Simulation summary

α-cristobalite SiO2(101) with 4.9 single silanols per nm², reaction O-H* + O-SiH3* → (O)2SiH2* + H2 (later ligand exchange; following O-H* + SiH3(NiPr2) → O-SiH3* + HNiPr2; the grafted Si is bonded to one O of the surface), 1.63 nm² cell / HSE06-D3(BJ)//r2SCAN+rVV10 (remark: r2SCAN+rVV10 missed its lab check on barriers) / activation barrier 1.73 eV / reverse barrier (from the adsorbed products) 2.33 eV
B- and P-doped silica glass with B:P:Si = 3:2:14 (simulated as Si$_{28}$B$_{6}$P$_{4}$O$_{75}$), reaction P=O + HCl → P(Cl)-OH of one molecule with one P=O bond, at the bond with the lowest TS energy found / PBE0-D3(BJ) on r2SCAN+rVV10 geometries (remark: barely checked against measurements; the glass is a bond-switching model; probably about 0.2 eV too low, to judge by coupled cluster on molecules; the molecule may have easier ways to react) / activation barrier (from the molecule's lowest state beside the bond) 1.09 eV